DFT results

[HSE06 on r2SCAN geometries (VASP)] Ge (space group No. 227), substitutional V on the Ge site at the (111) intrinsic stacking fault, in the q = +1 charge state (remark: not checked against measurements; the charge may not stay on the guest): segregation energy (on the site nearest the fault plane, negative if bound) = -0.048 eV, segregation energy (on the site near the fault that is lowest in r2SCAN, but not in this method, negative if bound) = -0.039 eV
[HSE06 on r2SCAN geometries] non-crystalline In–Ga–Zn oxide with [In]:[Ga]:[Zn] = 2:1:3, O atom (bonded to 1 In, 1 Ga and 2 Zn at 1.88 to 2.19 Å), undefected host, quenched structure no. 6 (remark: such values missed their lab check; a learned potential made the glass): quadrupole coupling C_Q of ¹⁷O = -2.63 MHz
[transition-state theory on HSE06-D3(BJ)//r2SCAN+rVV10] pristine monoclinic WO3(001), etch step CF4(g) → CF3 (on 1 O) + F (on 1 W) (CF4 breaking its C-F bond), cell area 1.08 nm² (remark: not checked against measurements; a lower path may exist): log10 of the rate of crossing the barrier in s⁻¹ (from the gas at 1 Torr, per free site, 25 °C) = -46.7, log10 of the rate of crossing the barrier in s⁻¹ (from the gas at 1 Torr, per free site, 250 °C) = -25.9, log10 of the rate of crossing the barrier in s⁻¹ (from the gas at 1 Torr, per free site, 600 °C) = -14.6, log10 of the rate constant of crossing the barrier in s⁻¹ (from the adsorbed state, 25 °C) = -39.7, log10 of the rate constant of crossing the barrier in s⁻¹ (from the adsorbed state, 250 °C) = -17.5, log10 of the rate constant of crossing the barrier in s⁻¹ (from the adsorbed state, 600 °C) = -5.7
[GGA-PBEsol] a 3-atom Au cluster on W(110), with half a layer of O in threefold hollows (2×1), lowest form found, unreacted with the surface (remark: the same calculation in r2SCAN+rVV10 missed its lab check): binding energy per atom against isolated adatoms (positive if bound) = 0.17 eV, energy to detach one atom as an isolated adatom = 0.31 eV, energy per atom relative to the bulk metal = 0.17 eV, binding energy per atom against free atoms (positive if bound) = 3.56 eV
[PBEsol on HSE06 geometries] diamond cubic Si (space group No. 227), Cr–Au defect pair (Cr_i–Au_Si), charge -1, spin 2, about Cs symmetry, nucleus: Si with 3 Si at 2.34 to 2.36 Å, 1 Au at 2.48 Å and 1 Cr at 2.68 Å, 2.68 Å from the atom with the most spin, mean of 2 alike (remark: not a gapped ground state in this method; sensitive to the k-mesh; the isotropic part lacks core polarization): isotropic ²⁹Si hyperfine coupling a = 17.4 MHz, axial ²⁹Si hyperfine coupling b (A∥ = a + 2b) = 2.43 MHz
[HSE06 on r2SCAN geometries] amorphous InZnO_x (In/Zn = 1/2), H atom (of a hydroxyl; nearest O at 0.984 and 1.75 Å; its O has Zn at 1.92 Å (which has 4 O), In at 2.14 Å (4 O)) at interstitial H (charge -1; as a hydroxyl; nearest metals Zn at 2.4 Å, Zn at 2.4 Å, In at 2.6 Å, In at 2.7 Å and Zn at 2.7 Å) (remark: such values missed their lab check, which had only other elements; a learned potential made the glass; it may ionize in a larger cell; metals trap two of the electrons, and in HSE06 such forms are almost never as stable as charge +1; includes a lasting rearrangement of the glass): quadrupole coupling C_Q of ²H = 0.231 MHz, field-gradient asymmetry η = 0.07
[harmonic transition-state theory on optB88-vdW//rev-vdW-DF2] the reaction CoH(PF3)4* + H* → Co(PF3)4* + H2* on Si-terminated CoSi2(111) precovered with 8.1 H per nm², 1.49 nm² cell (remark: the same calculation in rev-vdW-DF2 missed its lab check on clean surfaces' barriers; the layer has a lower arrangement that the search missed; may be too fast, as any rise to the separated fragments isn't counted; further bonds break past the saddle): log10 of the forward rate constant in s⁻¹ (200 °C, per site at unit coverages) = 1.1, log10 of the forward rate constant in s⁻¹ (300 °C, per site at unit coverages) = 3.3, log10 of the forward rate constant in s⁻¹ (400 °C, per site at unit coverages) = 4.9
[r2SCAN+rVV10] bare C54-phase TiSi2(001), surface Si atom (bonded to 4 Ti and 2 Si, and to 2 C and Co of the adsorbate; level with the adsorbate-free surface's top heavy atom) beside intact adsorbed dicobalt hexacarbonyl tert-butylacetylene, coverage = 0.64/nm2 (remark: the thin slab distorts; the surface is metastable, as it has a lower form; partly dissociated, with a bond stretched by over 18%): shortest bond length Si-Ti = 2.58 Å, longest bond length Si-Ti = 2.90 Å, shortest bond length Si-Si = 2.60 Å, longest bond length Si-Si = 2.61 Å, shortest bond length Si-C (to the adsorbate) = 2.12 Å, longest bond length Si-C (to the adsorbate) = 2.18 Å
[HSE] beta-Si3N4, O–O defect pair (O_i–O_i), M_tot = 0 μ_B at q = 0, M_tot = 1 μ_B at q = -1, metastable state at q = 0: transition level above valence band (0/-1) = 1.61 eV, transition level below conduction band (0/-1) = 4.16 eV
[r2SCAN+rVV10] phosphosilicate glass (P/Si molar ratio 0.125, simulated as Si32P4O74), reaction P-O + HBr → P-Br + H-O of one molecule with one P-O bond, at one 1.58 Å bond picked for a low transition state and for a low product, with the attacked P bonded to 4 O, and the leaving O to 1 P and 1 Si at an angle of 143° to the bond, in the product (remark: the glass is a bond-switching model): Bader charge of the attacked P = 3.33 e, Bader charge of the leaving O = -1.48 e, Bader charge of the molecule's Br = -0.38 e, Bader charge of the transferred H = 0.68 e
[rev-vdW-DF2] Mo(321) slab with a MoO2 adsorbate layer, A = 1.11 nm² (remark: not checked against measurements): mean adsorption energy per adsorbate (negative if bound) (0.9 per nm²) = -7.70 eV, mean adsorption energy per adsorbate (negative if bound) (2.7 per nm²) = -7.88 eV, mean adsorption energy per adsorbate (negative if bound) (3.6 per nm²) = -7.78 eV, mean adsorption energy per adsorbate (negative if bound) (4.5 per nm²) = -7.63 eV, mean adsorption energy per adsorbate (negative if bound) (5.4 per nm²) = -7.51 eV, mean adsorption energy per adsorbate (negative if bound) (8.1 per nm²) = -6.65 eV
[ωB97M-V/SMD//B3LYP-D4] Si–N bond scission by N(CH3)4⁺/OH⁻ in water for the Si(NHSiH3)F2-NHSiH3 cluster model of silicon nitride, 3 additional explicit water molecules, 1 M preassociated etchant, associative pathway (remark: this method missed its lab check; ωB97M-V's Si-N barriers are far below those from measured etch rates): gas-phase electronic part of the Gibbs energy barrier at 25 °C = 75.4 kJ/mol, continuum solvation part of the Gibbs energy barrier at 25 °C = -10.6 kJ/mol, zero-point part of the Gibbs energy barrier at 25 °C = -13.0 kJ/mol, thermal enthalpy part of the Gibbs energy barrier at 25 °C = -1.2 kJ/mol, entropic (-TΔS) part of the Gibbs energy barrier at 25 °C = 1.5 kJ/mol
[ωB97M-V/SMD//B3LYP-D4] SiF3-SiH2SiH3 silicon model cluster at the second transition state of aqueous HO2⁻ oxidation of its Si-Si bond, 3 further explicit waters, etchant at 1 mol/L, multistep oxidation; at this point: Si-O forms and 3 H transfers: Si-Si Wiberg bond order (bond to the leaving group) = 0.75, intrinsic atomic orbital charge on the central Si = 1.66 e, intrinsic atomic orbital charge on the leaving Si = 0.04 e, Si-O Wiberg bond order (forming bond) = 0.48
[r2SCAN+rVV10] otherwise bare GaN(11-20) surface, reaction N2H4(g) + H* → N2H3* + H2(g) (exchange with a surface group; the molecule's H atom bonds to the surface group's H atom, and the rest of the molecule stays on the surface) at a surface Ga atom, simulation cell of area 1.14 nm² (remark: its k-points omit Γ, so the gap may be too wide): lowest unoccupied level of the slab (after the step, with any gaseous product gone, relative to vacuum) = -2.71 eV
[HSE06-D3(BJ)//r2SCAN+rVV10] bulk crystalline InF3 (space group R-3c), etch reaction InF3(s) + 2 Hdmae(g) → InF(dmae)2(g) + 2 HF(g) (dmae = 2-dimethylaminoethoxide) (remark: only r2SCAN+rVV10 has a lab check's verdict): overall reaction energy per atom removed = 2.07 eV
[rev-vdW-DF2] C/Ir(100) adlayer system with atomic C, A = 1.19 nm² (remark: the surface itself rearranges; lies above a mixture of thinner and denser layers in rev-vdW-DF2; may be far too high, as forms that rebuild the surface were set aside): mean formation energy per adsorbate (13.4 per nm², against CH4(g) and H2(g)) = 1.83 eV